{"compound": "(0 1 0) InAuAs2 surface", "space_group": "C2/m", "system": "t_film = 3.7 Å", "method": "HISS", "remark": "doubtful: it includes the strain energy of another functional's geometry", "surface energy [J m-2]": 0.49}
{"compound": "TaRh", "space_group": "Pmma", "system": "(001) surface, 14.3 Å film", "method": "HSE06", "remark": "doubtful: it includes the strain energy of another functional's geometry", "surface energy [J m-2]": 2.57}
{"compound": "(11-20) VGaO2 surface", "space_group": "R-3m", "system": "t_film = 5.5 Å", "method": "r2SCAN+rVV10", "surface energy [J m-2]": 1.31}
{"compound": "(0 1 0) Co4Al5Si surface", "space_group": "C2/m", "system": "t_film = 4.0 Å", "method": "PET-OMat-S (machine-learned potential)", "surface energy [J m-2]": 1.76}
{"compound": "Sc3NiGa3Ge2", "space_group": "P-62m", "system": "(10-10) surface, 5.7 Å film", "method": "r2SCAN", "surface energy [J m-2]": 1.13}
{"compound": "(11-20) LaNiSb surface", "space_group": "P63/mmc", "system": "t_film = 6.5 Å", "method": "WC", "remark": "doubtful: it includes the strain energy of another functional's geometry", "surface energy [J m-2]": 1.38}
{"compound": "(1 1 0) YHfIr2 surface", "space_group": "P4/mmm", "system": "t_film = 9.1 Å", "method": "WC", "remark": "doubtful: it includes the strain energy of another functional's geometry", "surface energy [J m-2]": 1.69}
{"compound": "(10-11) Hf2Zr3N4 surface", "space_group": "P-3m1", "system": "t_film = 8.2 Å", "method": "r2SCAN", "surface energy [J m-2]": 2.20}
{"compound": "AuAlS2", "space_group": "C2/c", "system": "(001) surface, 14.6 Å film", "method": "rev-vdW-DF2", "remark": "doubtful: it includes the strain energy of another functional's geometry", "surface energy [J m-2]": 0.52}
{"compound": "Sr2Ag2In", "space_group": "C2/c", "system": "(010) surface, 6.1 Å film", "method": "LDA", "surface energy [J m-2]": 0.99}
{"compound": "(11-20) Ta2TiSiC4 surface", "space_group": "P3m1", "system": "t_film = 8.2 Å", "method": "HSE06", "remark": "doubtful: it includes the strain energy of another functional's geometry", "surface energy [J m-2]": 2.05}
{"compound": "(1 0 0) TlSbO4 surface", "space_group": "Cmmm", "system": "t_film = 13.7 Å", "method": "LDA", "remark": "doubtful: it includes the strain energy of another functional's geometry", "surface energy [J m-2]": 1.78}